Simulation summary

Compound & Symmetry & Method & Result \\
\hline
Ge$_2$Se$_3$ & R$\bar{3}$m & r2SCAN+rVV10 & average frequency weighted by the Ge partial VDOS 135 cm-1; average frequency weighted by the Se partial VDOS 131 cm-1 \\
Ag$_2$ZnSiTe$_4$ & I$\bar{4}$2m & r2SCAN+rVV10 & average frequency weighted by the Ag partial VDOS 84 cm-1; average frequency weighted by the Zn partial VDOS 125 cm-1; average frequency weighted by the Si partial VDOS 306 cm-1; average frequency weighted by the Te partial VDOS 111 cm-1 \\
Nb$_4$NiSi & P4/mcc & DFT-r2SCAN & average frequency weighted by the Nb partial VDOS 167 cm-1; average frequency weighted by the Ni partial VDOS 228 cm-1; average frequency weighted by the Si partial VDOS 353 cm-1 \\
Pd$_{25}$Ge$_9$ & P$\bar{3}$ & DFT-r2SCAN & average frequency weighted by the Pd partial VDOS 129 cm-1; average frequency weighted by the Ge partial VDOS 160 cm-1 \\
Fe(SeO4)F & P-1 & r2SCAN+U & average frequency weighted by the Fe partial VDOS 252 cm-1; average frequency weighted by the Se partial VDOS 340 cm-1; average frequency weighted by the O partial VDOS 454 cm-1; average frequency weighted by the F partial VDOS 300 cm-1 \\
L12 NbZn$_3$ & - & DFT-r2SCAN & average frequency weighted by the Nb partial VDOS 192 cm-1; average frequency weighted by the Zn partial VDOS 157 cm-1 \\
Ag$_3$SbF$_{12}$ & P$\bar{1}$ & DFT-r2SCAN & average frequency weighted by the Ag partial VDOS 162 cm-1; average frequency weighted by the Sb partial VDOS 240 cm-1; average frequency weighted by the F partial VDOS 283 cm-1 \\
TiPN$_3$ & Amm2 & DFT-r2SCAN & average frequency weighted by the Ti partial VDOS 321 cm-1; average frequency weighted by the P partial VDOS 538 cm-1; average frequency weighted by the N partial VDOS 587 cm-1 \\